r2SCAN meta-GGA gives rhombohedral Ta2Nb2VC5 (R3m, rhombohedral) (-0.75% (0001) biaxial strain) a strain normal to the (0001) plane of 0.546 %.

HSE06 hybrid DFT gives rhombohedral Sr2CuO2I (R-3m, rhombohedral) (-0.8% (0001) biaxial strain) a strain normal to the (0001) plane of 0.524 %.

r2SCAN meta-GGA predicts that hexagonal TiO (titanium monoxide) (P-62m, hexagonal) (+0.75% (0001) biaxial strain) has a strain normal to the (0001) plane of -0.482 %.

r2SCAN meta-GGA predicts that rhombohedral Al7P2As3Bi2 (R3m, rhombohedral) (-0.8% (0001) biaxial strain) has a strain normal to the (0001) plane of 0.385 %.

r²SCAN+rVV10 predicts that trigonal PtSSe (P3m1, trigonal) (+1.5% (0001) biaxial strain) has a strain normal to the (0001) plane of -3.361 %.

HSE06 hybrid DFT predicts that Y6WS12 (R-3) (-1.6% biaxial strain in the (0001) plane) has a strain normal to the (0001) plane of 1.775 %.

r2SCAN meta-GGA predicts that trigonal Ti2SiMoC4 (P3m1, trigonal) (-1% (0001) biaxial strain) has a strain normal to the (0001) plane of 0.800 %.

HSE06+D3 gives Cd2Al2Se3Te2 (P-3m1) (+1.5% biaxial strain in the (0001) plane) a strain normal to the (0001) plane of -1.039 %.

HSE06 hybrid DFT predicts that rhombohedral Na2ZrSeO6 (R-3, rhombohedral) (-2% (0001) biaxial strain) has a strain normal to the (0001) plane of 1.617 %.

DFT (PBEsol) gives UCuSn (P63/mmc) (+2% biaxial strain in the (0001) plane) a strain normal to the (0001) plane of -1.778 %.

HSE06 hybrid DFT predicts that rhombohedral SrIn2SnO6 (R-3, rhombohedral) (+0.5% (0001) biaxial strain) has a strain normal to the (0001) plane of -0.329 %.

r2SCAN meta-GGA predicts that trigonal ordered Sn0.375Ge0.3125Si0.3125 (P3m1, trigonal) (+1% (0001) biaxial strain) has a strain normal to the (0001) plane of -0.343 %.

r2SCAN meta-GGA predicts that rhombohedral HfCoNiSi3 (R3m, rhombohedral) (+0.5% (0001) biaxial strain) has a strain normal to the (0001) plane of -0.447 %.

HSE06 hybrid DFT predicts that trigonal SrRuFeO6 (P-31c, trigonal) (-4.5% (0001) biaxial strain) has a strain normal to the (0001) plane of 4.403 %.

HSE06 hybrid DFT gives 21H-silicon carbide (P3m1, trigonal) (+1% (0001) biaxial strain) a strain normal to the (0001) plane of -0.199 %.

r²SCAN+D3(BJ) predicts that trigonal WTi2S2Se4 (P3m1, trigonal) (-3% (0001) biaxial strain) has a strain normal to the (0001) plane of 0.887 %.

r2SCAN meta-GGA gives rhombohedral ordered PbS0.5Te0.5 (R3m, rhombohedral) (-1% (0001) biaxial strain) a strain normal to the (0001) plane of 1.053 %.

r²SCAN+rVV10 predicts that hexagonal PtMo2Se2Te4 (P-6m2, hexagonal) (+2% (0001) biaxial strain) has a strain normal to the (0001) plane of -1.571 %.

r2SCAN meta-GGA gives rhombohedral Ga3AlPSb3 (R3m, rhombohedral) (+0.5% (0001) biaxial strain) a strain normal to the (0001) plane of -0.242 %.

r2SCAN meta-GGA predicts that TiNbNi2Zn2 (P-3m1) (+0.75% biaxial strain in the (0001) plane) has a strain normal to the (0001) plane of -0.437 %.

DFT (PBEsol) gives hexagonal KSrCO3F (P-6m2, hexagonal) (-3% (0001) biaxial strain) a strain normal to the (0001) plane of 1.163 %.

r2SCAN meta-GGA gives hexagonal Li3N (lithium nitride) (P6/mmm, hexagonal) (-1% (0001) biaxial strain) a strain normal to the (0001) plane of 0.088 %.

r²SCAN+rVV10 predicts that trigonal NbMo3SSe7 (P3m1, trigonal) (+1.6% (0001) biaxial strain) has a strain normal to the (0001) plane of -0.655 %.

r2SCAN meta-GGA predicts that rhombohedral Co4CuAl5 (R-3m, rhombohedral) (+3% (0001) biaxial strain) has a strain normal to the (0001) plane of -1.228 %.